Simulation summary

V$_{3}$TiO$_{8}$ in Cm, -1.2% biaxial strain in the (001) plane / PET-OMat-S (machine-learned potential) / energy relative to the unstrained structure: 2.900 meV/atom / ⟨σ$_{∥}$⟩ (tension positive): -3.279 GPa
Ga2AlAs3 in P3m1 / HSE06@PBE / calculated min. direct gap: 1.532 eV
MgLiRbF$_{4}$ in P4/mmm / LDA (remark: doubtful: it includes the strain energy of another functional's geometry) / E$_{form}$: -3.16 eV per atom
alpha-cristobalite SiO$_{2}$, +2% uniaxial strain along [110] / PBEsol / average transverse strain: 0.259 %
θ-TaN in P-6m2, -2.4% biaxial strain in the (0001) plane / PBEsol / calculated energy gap: 0.00 eV [experimental value: unstrained TaN (ε, hexagonal B35): band gap = 0 eV (a metal, no gap)]
NbTa$_{3}$TiC$_{5}$ in R3m / SevenNet-l3i5 (machine-learned potential) / K$_{0}$: 293 GPa
Sn2O in I41/amd / PBEsol / volume per atom: 19.2 Å^3/atom
breathing pyrochlore Cr$_{4}$GaCuS$_{8}$, -1% uniaxial strain along [111] / MACE-MPA-0 (machine-learned potential) / energy relative to the unstrained structure: 0.618 meV/atom / σ$_{uniaxial}$ (tensile > 0): -1.103 GPa
Sn$_{2}$VS$_{5}$Se in P3m1, -2.4% uniaxial strain along [1-100] / LDA / calculated energy gap: 0.00 eV
Pt$_{2}$SnMoS$_{8}$ in C2/m / PBE / volume per atom: 22.2 Å^3/atom
VW$_{3}$S$_{5}$Se$_{3}$ in P3m1 / LDA (remark: doubtful: it includes the strain energy of another functional's geometry) / E$_{form}$: -0.88 eV per atom
ReMoS$_{3}$Se in P3m1, -1.5% uniaxial strain along [1-100] / r2SCAN / near-Fermi-level density of states (DOS, window half-width ≈ 0.2 eV): 0.383 states/eV per atom
AlInScN$_{3}$ in C2/m / PBEsol / static ε$_{r}$: 35.4
Bi$_{3}$La in Pm-3m / PBE+D3 / K$_{0}$: 54 GPa
CdGa2SnO6 in P-3m1, on the lattice of CdAl2SnO6 / r2SCAN+D3(BJ) / average nearest-neighbor distance ⟨d$_{NN}$⟩: 1.935 Å / average distance from the Ga site to its 4 nearest neighbors: 1.875 Å
Eu$_{2}$BaSiO$_{5}$ in I4/mcm / PBE+U / net magnetic moment μ: 1.56 Bohr magnetons per atom